- SrMo3O14P2 in #11: r2SCAN+U Bader partial charge averaged over Sr sites 1.73 e, Bader partial charge averaged over Mo sites 2.74 e, Bader partial charge averaged over P sites 3.90 e, Bader partial charge averaged over O sites -1.27 e
- SnPd6Sr2P in #166: r2SCAN meta-GGA Bader partial charge averaged over Sr sites 1.46 e, Bader partial charge averaged over Pd sites -0.52 e, Bader partial charge averaged over Sn sites 0.29 e, Bader partial charge averaged over P sites -0.06 e
- GaV2Nb in #123: r2SCAN meta-GGA Bader partial charge averaged over Nb sites -0.02 e, Bader partial charge averaged over V sites 0.43 e, Bader partial charge averaged over Ga sites -0.84 e
- PdHf2Si2 in #71: r2SCAN meta-GGA Bader partial charge averaged over Hf sites 1.51 e, Bader partial charge averaged over Pd sites -1.25 e, Bader partial charge averaged over Si sites -0.89 e